{"formula": "VNi12Ge3", "sg": "P4/mmm", "xc": "r2SCAN meta-GGA", "states at the Fermi level per eV per atom of its element (V 3d)": 0.66, "states at the Fermi level per eV per atom of its element (Ni 3d)": 0.27, "states at the Fermi level per eV per atom of its element (Ge 4s)": 0.003, "states at the Fermi level per eV per atom of its element (Ge 4p)": 0.18}
{"formula": "Mg2IrAg", "sg": "P4/mmm", "xc": "r2SCAN meta-GGA", "states at the Fermi level per eV per atom of its element (Ir 5d)": 0.39, "states at the Fermi level per eV per atom of its element (Ag 4d)": 0.041}